{"formula": "(100) monoclinic Sb₅Se₅S₂ surface", "sg": "C2/m", "case": "6.6 Å thin film", "xc": "HSEsol", "theoretical electronic band gap [eV]": 0.0}
{"formula": "BeAg2SnSe4", "sg": "I-4", "case": "(100) surface, 8.8 Å film", "xc": "N12-SX", "theoretical electronic band gap [eV]": 1.7}
{"formula": "rhombohedral GeRhTe₃", "sg": "R3̄", "xc": "HSE06+D3", "theoretical electronic band gap [eV]": 0.9}
{"formula": "(110) orthorhombic In₂SeS surface", "sg": "Pmn2₁", "case": "3.8 Å thin film", "xc": "HSE12", "theoretical electronic band gap [eV]": 1.8}
{"formula": "trigonal CoIr", "sg": "P3̄m1", "xc": "DFT-HSE06", "theoretical electronic band gap [eV]": 0.0}
{"formula": "(100) alpha-IrV surface", "sg": "Cmmm", "case": "8.6 Å thin film", "xc": "HSE12s", "theoretical electronic band gap [eV]": 0.0}
{"formula": "(110) orthorhombic Pd₂Mo surface", "sg": "Cmcm", "case": "8.3 Å thin film", "xc": "r²SCAN+rVV10", "theoretical electronic band gap [eV]": 0.0}
{"formula": "monoclinic Y₈C₄Bi", "sg": "C2/m", "xc": "DFT-PBEsol", "theoretical electronic band gap [eV]": 0.0}